Calculated properties

compound & symmetry & system & functional & remark & surface energy γ [J m-2] \\
\hline
(210)-oriented B2 HfRu surface & - & - & DFT (r2SCAN) & - & 2.8 \\
(0001)-oriented rhombohedral Zr$_{8}$C$_{4}$O$_{3}$ surface & R-3m, #166 & - & DFT (r2SCAN) & - & 1.6 \\
(411)-oriented cubic Ca$_{3}$Rh$_{4}$Sn$_{4}$ surface & I-43m, #217 & - & DFT (r2SCAN) & - & 1.1 \\
(211)-oriented tetragonal Ag$_{2}$CdSnTe$_{4}$ surface & I-42m, #121 & - & r²SCAN+rVV10 & - & 0.4 \\
YHf2N3 & P63mc & (10-12) surface & DFT (r2SCAN) & - & 2.0 \\
(20-21)-oriented hexagonal BaPd$_{3}$Ga$_{2}$ surface & P6/mmm, #191 & - & DFT (r2SCAN) & - & 1.0 \\
(210)-oriented cubic TiV$_{2}$O$_{4}$ surface & Fd-3m, #227 & - & r²SCAN+U & - & 1.7 \\
(100)-oriented Ir3Ge7-type trimolybdenum heptaantimonide surface & - & - & DFT (r2SCAN) & - & 0.9 \\
Sr3Ga3SbSi2O14 & P321 & (20-21) surface & DFT (r2SCAN) & may be polar & 1.4 \\
(001)-oriented monoclinic CaMgF$_{4}$ surface & P2$_{1}$/c, #14 & - & DFT (r2SCAN) & - & 0.7 \\
(01-13)-oriented trigonal SrInGeH surface & P3m1, #156 & - & r²SCAN+rVV10 & may be polar & 0.9 \\
(-111)-oriented triclinic La$_{17}$TmSc$_{6}$O$_{36}$ surface & P1, #1 & - & DFT (r2SCAN) & may be polar & 1.1 \\
Ca3SnTe4 & P4/mmm & (111) surface & DFT (r2SCAN) & - & 0.4 \\
(112)-oriented orthorhombic WNiSi surface & Pnma, #62 & treated as non-magnetic & DFT (r2SCAN) & - & 2.2 \\
(100)-oriented B2 TiRu surface & - & - & DFT (r2SCAN) & - & 3.0 \\
Ta2NbPt3 & Pmma & (111) surface & DFT (r2SCAN) & - & 2.5 \\
(0001)-oriented rhombohedral RbYS$_{2}$ surface & R-3m, #166 & - & DFT (r2SCAN) & - & 0.5 \\
HfTiZnN & Cmcm & (010) surface & DFT (r2SCAN) & - & 1.7 \\
(112)-oriented orthorhombic yttrium orthoscandate surface & Pnma, #62 & - & DFT (r2SCAN) & - & 1.4 \\
(101)-oriented orthorhombic ZnInGeAs$_{3}$ surface & C222$_{1}$, #20 & - & DFT (r2SCAN) & - & 0.6 \\
Mn3Pd7 & C2/m & (10-1) surface & DFT (r2SCAN) & - & 1.8 \\
(130)-oriented orthorhombic Gd$_{3}$InSi surface & Cmmm, #65 & - & DFT (r2SCAN) & - & 1.1 \\
(001)-oriented monoclinic Ba$_{2}$GaGeP surface & P2$_{1}$/m, #11 & - & DFT (r2SCAN) & - & 0.3 \\
(111)-oriented cubic Ni$_{2}$C$_{6}$P$_{2}$O$_{9}$ surface & P-43m, #215 & treated as non-magnetic & r²SCAN+rVV10 & - & 0.1 \\